Simulation summary

a-InGaZnO4 obtained at a quenching rate of 270 K ps⁻¹, O atom (neighbours Ga at 1.90 Å (which has 3 O), Zn at 1.98 Å (4 O), Zn at 2.02 Å (4 O), In at 2.15 Å (5 O); 2.28 Å from the defect) at an O vacancy (charge +1; the missing O was bonded to 1 In and 2 Ga; nearest metals Ga at 1.5 Å, Ga at 1.7 Å, In at 2.4 Å, In at 3.4 Å and In at 3.7 Å)
functional: r2SCAN meta-GGA
remark: not checked against measurements; a learned potential made the glass; this form is never the stable one in HSE06
contact hyperfine parameter for O-17: -53.0 MHz
¹⁷O hyperfine coupling A_xx (smallest-magnitude principal value): -39.3 MHz
principal ¹⁷O hyperfine coupling constant of intermediate magnitude: -39.5 MHz
largest-magnitude ¹⁷O A-tensor principal component: -80.2 MHz